formula; case; method; remark; transition level above valence band of 4H-SiC (0/-1) [eV]; transition level below conduction band of 4H-SiC (0/-1) [eV]; transition level above valence band of amorphous SiO2 (0/-1) [eV]; transition level below conduction band of amorphous SiO2 (0/-1) [eV]
unsaturated bond on a C atom bonded to three Si atoms, close to the interface of SiO2 on the polar faces of 4H-SiC, model 2; 0.9 Å into the 4H-SiC from interface 2, the C face, (000-1), of 4H-SiC against SiO2; HSE06 hybrid DFT; "one site in one model; this method failed its lab check"; 1.78; 1.36; 4.50; 2.97